First-principles data

Crystal, Symmetry, System, Theory, Hole deformation potential [eV]
Cd4BeSe5, I-4, -, "strained cells' levels (r2SCAN, without spin-orbit coupling)", 1.5
Th3As4, I-43d, "temperature: 600, bands: hse06, carriers: holes, doping: 19", "strained cells' levels (r2SCAN, without spin-orbit coupling)", 3.0
AgAuSb2Te2, Cc, "temperature: 300, bands: hse06, carriers: holes, doping: 19", "strained cells' levels (r2SCAN, without spin-orbit coupling)", 2.6
Pt3SeS2, P42/mmc, "temperature: 900, bands: hse06, carriers: holes, doping: 19", "strained cells' levels (r2SCAN, without spin-orbit coupling)", 1.8
In3 S3 Tl1, Pnnm, "temperature: 600, bands: hse06, carriers: holes, doping: 19", "strained cells' levels (r2SCAN, without spin-orbit coupling)", 1.5
Sb2TeS2, Pnma, "temperature: 900, bands: hse06, carriers: holes, doping: 19", "strained cells' levels (r2SCAN, without spin-orbit coupling)", 1.9
As1 Ge1 P1, Pbam, "temperature: 900, bands: hse06, carriers: holes, doping: 19", "strained cells' levels (r2SCAN, without spin-orbit coupling)", 3.0
Al1 La3 Te6, Cmc2₁, "temperature: 900, bands: hse06, carriers: holes, doping: 19", "strained cells' levels (r2SCAN, without spin-orbit coupling)", 2.0
Au3 Cu3 Se8 Ta2, R3m, "temperature: 600, bands: hse06, carriers: holes, doping: 19", "strained cells' levels (r2SCAN, without spin-orbit coupling)", 1.1
CdSbAs, I212121, "temperature: 900, bands: hse06, carriers: holes, doping: 19", "strained cells' levels (r2SCAN, without spin-orbit coupling)", 1.2
copper diphosphide, P2₁/c, "temperature: 600, bands: hse06, carriers: holes, doping: 19", "strained cells' levels (r2SCAN, without spin-orbit coupling)", 2.6
Bi1 Na1 Se1 Te1, R3m, "temperature: 900, bands: hse06, carriers: holes, doping: 19", "strained cells' levels (r2SCAN, without spin-orbit coupling)", 1.5
Cd1 Rb2 Sb6 Sn2 Zn2, I-42m, "temperature: 600, bands: hse06, carriers: holes, doping: 19", "strained cells' levels (r2SCAN, without spin-orbit coupling)", 3.1
lead iodide, P6₃/mmc, "temperature: 600, bands: hse06, carriers: holes, doping: 19", "strained cells' levels (r2SCAN, without spin-orbit coupling)", 3.1
Ag2 Au1 Ge2 P6 Si3, Cm, -, "strained cells' levels (r2SCAN, without spin-orbit coupling)", 2.6
CdAs4, P41212, "temperature: 300, bands: hse06, carriers: holes, doping: 19", "strained cells' levels (r2SCAN, without spin-orbit coupling)", 1.6
Au1 In1 Ti1, F-43m, "temperature: 300, bands: hse06, carriers: holes, doping: 19", "strained cells' levels (r2SCAN, without spin-orbit coupling)", 0.6
Pb2 S1 Se1, R-3m, "temperature: 900, bands: hse06, carriers: holes, doping: 19", "strained cells' levels (r2SCAN, without spin-orbit coupling)", 3.7
In1 Li1 Ni1 Zr1, F-43m, "temperature: 600, bands: hse06, carriers: holes, doping: 19", "strained cells' levels (r2SCAN, without spin-orbit coupling)", 1.6
Ag1 Bi1 Se1 Te1, R3m, "temperature: 300, bands: hse06, carriers: holes, doping: 19", "strained cells' levels (r2SCAN, without spin-orbit coupling)", 3.7
Fe2 Ga4 Ge1 Zn1, Pnnm, "temperature: 600, bands: hse06, carriers: holes, doping: 19", "strained cells' levels (r2SCAN, without spin-orbit coupling)", 1.1
In6S7, P21/m, "temperature: 900, bands: hse06, carriers: holes, doping: 19", "strained cells' levels (r2SCAN, without spin-orbit coupling)", 4.2
Al2 As4 Ca3, C2/c, -, "strained cells' levels (r2SCAN, without spin-orbit coupling)", 2.3
Al1 Au2 In1 Te4, I222, "temperature: 600, bands: hse06, carriers: holes, doping: 19", "strained cells' levels (r2SCAN, without spin-orbit coupling)", 2.2